TaMo₂CN₂ (space group P3m1) by DFT (PBEsol) => volume per atom 10 A^3/atom
AlHfC₂ (space group P6̄m2) by PET-OMat-S (machine-learned potential) => volume per atom 13 A^3/atom